DFT results

Within PET-MAD-S 1.6 (machine-learned potential), a tantalum metal(110) slab (Im-3m) (18.6 Å slab) is found to have a specific surface energy of 2.51 J m-2. As measured, Ta (bcc, Im-3m) has a mean surface energy of 2.8 J/m².
The (11-20) surface of wurtzite CdS (P63mc) (4.1 Å film) was studied in DFT (PBEsol), where its specific surface energy equals 0.35 J m-2.
Within DFT (PBE), a Hf3CN2(10-10) slab (P-3m1) (11.2 Å slab) is found to have a specific surface energy of 2.64 J m-2.
an A-type scandium(III) oxide(0001) slab (11.1 Å slab) was studied in DFT (PBEsol), where its specific surface energy equals 0.62 J m-2.